{"compound": "non-crystalline SiO2 with 4.1 surface OH groups per square nanometer", "system": "reaction O-H* + Si3H8 → O-SiH(SiH3)2* + H2, 1.45 nm² cell, gas at 10 Pa", "method": "transition-state theory on optB88-vdW//r2SCAN+rVV10", "remark": "not checked against measurements; one patch of a glass that a learned potential made; the slab has a lower form", "lg(k_des/s⁻¹) for gaseous product desorption, T = 250 °C": 12.3}